Task: estimate the LDA result for ZrTe2 in Pa-3.
Answer: total-energy difference E − E_Cmce 292.8 meV/atom

Task: estimate the GGA-PBEsol result for Ca3CTe in Pm-3m (-0.75% uniaxial strain along [001]) (remark: without LO-TO splitting).
Answer: highest optical phonon frequency at Γ 369 cm^-1

Task: estimate the rev-vdW-DF2 result for MgGeO₂ in Cm.
Answer: electron effective mass 0.84 m0

Task: estimate the HSE06 result for baddeleyite-type TiO₂.
Answer: calculated band gap 3.81 eV
In the lab, TiO2 (phase not stated) shows a band gap of 3.15 eV (approximate).